Simulation summary

Q: What does r2SCAN+rVV10 give for a Pca2_1 Hf0.5Zr0.5O2 (101) slab in vacuum (12 cation layers) (polar axis c, Hf and Zr in alternate planes, with 1 × (OH⁻ added on the positive face and H⁺ added on the negative face) per 37 Å² cell) (remark: not checked against measurements)?
A: The mean bond length in cation layer 7 (counted from the polarization's positive face) is 2.140 Å, the mean bond length in cation layer 8 (counted from the polarization's positive face) is 2.139 Å, the mean bond length in cation layer 9 (counted from the polarization's positive face) is 2.140 Å, the mean bond length in cation layer 10 (counted from the polarization's positive face) is 2.139 Å, the mean bond length in cation layer 11 (counted from the polarization's positive face) is 2.134 Å and the mean bond length in cation layer 12 (counted from the polarization's positive face) is 2.071 Å.

Q: What does ωB97M-V//PBE0-D3(BJ) give for gaseous BBr?
A: The ground-state spin multiplicity is 1.

Task: estimate the ωB97X-D3(BJ) result for gaseous GeClI3⁺ (doublet, cation of: chlorotriiodogermane).
Answer: Hirshfeld charge on the Ge atom 0.32 e, Hirshfeld charge on the Cl atom -0.02 e, least positive Hirshfeld charge on one I atom 0.15 e, most positive Hirshfeld charge on one I atom 0.27 e, Hirshfeld spin population on the Ge atom 0.01 and Hirshfeld spin population on the Cl atom 0.00

Task: estimate the optB88-vdW//rev-vdW-DF2 result for SiF* + H* → HF* + Si* on CoSi (100), mixed Co–Si terminated surface (remark: the same calculation in rev-vdW-DF2 missed its lab check).
Answer: activation barrier from the separately adsorbed reactants 1.54 eV

Q: What does LC-ωPBE-D3(BJ)/SMD//B3LYP-D4 give for the aqueous cleavage of the Si-Si bond of Si(OH)-Si at a corner of a ten-atom cage cut from silicon and capped with H, as on a (111) face (a cluster model of silicon) by HF (3 further explicit waters, etchant at 1 mol/L, associative path) (remark: this method missed its lab check; in ωB97M-V/SMD it lies below a neighboring minimum, so is no barrier from that side)?
A: The Gibbs energy of the first transition state relative to the separated reactants (Si-F forms and 2 H transfers, 25 °C) is 66.0 kJ/mol.

Q: What does LAK on r2SCAN geometries give for a Ga atom (neighbours O at 1.84, 1.85, 1.86 and 1.88 Å; nearest metal Ga at 2.87 Å; 2.15 Å from the defect) at an O vacancy (charge +2; the missing O was bonded to 4 Ga; nearest metals Ga at 2.1 Å, Ga at 2.1 Å, Ga at 2.1 Å, Ga at 2.2 Å and Ga at 3.3 Å) in amorphous oxide of In and Ga in the atomic ratio 1:2 (remark: such values missed their lab check; a learned potential made the glass; the sign means little, as η is near 1)?
A: The quadrupole coupling C_Q of ⁷¹Ga is -20.2 MHz and the field-gradient asymmetry η is 0.92.

Task: estimate the DFT-HSE06 result for a defect pair of a substitutional antimony atom and an interstitial hydrogen atom in diamond cubic silicon [Fd-3m] (net spin 0 μB at charge +2 and 1 μB at charge +1) (remark: one charge is never the lowest (negative U); the pair isn't bound at some charges).
Answer: transition level above valence band (+2/+1) 0.65 eV and transition level below conduction band (+2/+1) 0.49 eV

Q: What does rev-vdW-DF2 give for the band of the O-H stretch of hydrogen-bonded OH bonded to Si (the higher in wavenumber of 2 such; one mode per cell) at the reacting site before the step O-SiHCl2* + H2O → O-SiHCl(OH)* + HCl (earlier: SiHCl3 binds at O-H and loses Cl as HCl) on a-SiO2 (4.1 OH/nm²) (1.5 nm² cell) (remark: such values missed their lab check in r2SCAN+rVV10; one small patch, and a learned potential made the glass)?
A: The harmonic wavenumber is 3401 cm-1.

Q: What does DFT-r2SCAN give for S on O's site next to a vacancy of O in β-Ga2O3 [C2/m] (charge +2, on the O site with 4 Ga at 1.87 to 2.07 Å and the O site with 3 Ga at 1.84 to 1.94 Å, atom: O with 4 Ga at 1.88 to 2.06 Å, 4.6 Å from the defect)?
A: The Bader charge of O (ground state) is -1.30 e and the change in the Bader charge of O (from the perfect crystal) is 0.00 e.

Q: What does ωB97M-V without VV10//ωB97X-D3(BJ) give for gaseous Zr(NCO)4 (name: tetrakis(isocyanato)zirconium)?
A: The dipole moment is 0.03 D.

Task: estimate the ωB97M-V//ωB97X-D3(BJ) result for gaseous PCl2(OEt) (name: dichloro(ethoxy)phosphine).
Answer: change in the cation's energy on relaxing from the neutral's geometry -0.88 eV

Task: estimate the DFT-r2SCAN result for polar orthorhombic (Pca21) HfO2 with Sr on 3.12% of the cation sites and compensating vacancies on 1.56% of the O sites (stress-free, one quasi-random Hf31SrO63 cell) (remark: not checked against measurements).
Answer: mean optical permittivity 4.65

Task: estimate the r2SCAN+rVV10 result for tetrakis(tert-butoxo)hafnium adsorbed on a full inhibitor layer of aniline (bound by aniline → C6H6N* + ½ H2; 5.4 per nm²) on clean Cu(111) (1.48 nm² cell).
Answer: shortest distance from the molecule's H to an inhibitor's H 2.22 Å, height of the precursor's Hf above the undisturbed layer's top heavy atom 4.6 Å and net Bader charge of the adsorbed molecule 0.00 e

Task: estimate the LAK on r2SCAN geometries result for an H atom (neighbours Zn at 1.54 Å (which has 3 O), Ga at 1.95 Å (5 O); nearest O at 2.40 and 2.52 Å) at an O vacancy holding one H (charge -1; as H on metal; the missing O was bonded to 2 Ga and 2 Zn; nearest metals Zn at 2.0 Å, Ga at 2.0 Å, Zn at 2.0 Å, Ga at 2.4 Å and Zn at 3.3 Å) in InGaZnO4 in the amorphous phase (remark: such values missed their lab check, which had only other elements; a learned potential made the glass; metals trap two of the electrons, and in HSE06 such forms are almost never as stable as charge +1).
Answer: quadrupole coupling C_Q of ²H 0.099 MHz and field-gradient asymmetry η 0.02

Q: What does scalar-relativistic r2SCAN give for an isolated pair of neutral N and Kr atoms (lowest electronic state found)?
A: The highest occupied orbital energy (0.9 Å apart) is -3.87 eV, the highest occupied orbital energy (1 Å apart) is -3.98 eV, the highest occupied orbital energy (1.1 Å apart) is -4.13 eV, the highest occupied orbital energy (1.2 Å apart) is -4.25 eV, the highest occupied orbital energy (1.3 Å apart) is -4.35 eV and the highest occupied orbital energy (1.4 Å apart) is -4.42 eV.

Task: estimate the DFT-r2SCAN result for glide by [100] on the (001) slip plane of WSi2 (tungsten disilicide) [I4/mmm] (between atomic planes 1.32 Å apart) (remark: not checked against measurements).
Answer: unstable stacking fault energy (relaxed only along the normal) 3447 mJ/m², fraction of the slip at the energy's maximum (relaxed only along the normal) 0.5 and greatest restoring stress (relaxed only along the normal) 36.91 GPa